DFT results

compound & symmetry & theory & remark & energy of mixing from In6S7 and Al6S7 in the P21/m structure [meV/atom] \\
\hline
monoclinic Al3In3S7 & No. 6 & r2SCAN & doubtful: it includes the strain energy of another functional's geometry & -20.70 \\